At the DFT (LDA) level, a free-standing 2D crystal of monoclinic MgVI₄ in P2/m, #10 (2 layers thick) shows a net spin moment of 0.50 μB/atom. At the vdW-DF-C09 level, a (112̄0)-oriented rhombohedral Zr₆AlN surface in R3̄, #148 (12.6 Å thin film) shows a D(E) averaged from about 0.2 eV below to about 0.2 eV above EF of 1.088 states/eV per atom. According to MACE-MPA-0 (machine-learned potential), Ni substituting for Mn in tetragonal VMnAl₂ in P4/mmm, #123 (sublattice concentration 1/8) has a substitution energy of -0.30 eV. At the DFT-PBEsol level, a (1 0 0)-oriented orthorhombic Ba₂CdBi₂ surface in Cmc2₁, #36 (7.5 Å thin film) shows a surface energy of 0.66 J/m². At the BLYP level, the (10-10) surface of Rb2NaP in P63/mmc (18.2 Å film) shows an electron work function of 1.09 eV. At the HSE06+D3(BJ) level, S substituting for Se (site 7 of 8) in trigonal ordered Hf₀.₅Zr₀.₅SnSe₄ in P3m1, #156 (sublattice concentration 1/32) (remark: doubtful: it includes the strain energy of another functional's geometry) shows a substitution energy of -0.44 eV. According to mBEEF, a (1 0 1)-oriented tetragonal Rh₄PdGa₅ surface in P4/mmm, #123 (11.6 Å thin film) has a calculated energy gap of 0.00 eV. According to DFT-HSE06, the (1 1 0) facet of monoclinic barium bismuth oxyborate (BaBiBO₄) in C2/m, #12 (9.5 Å thin film) has a surface energy of 0.63 J/m².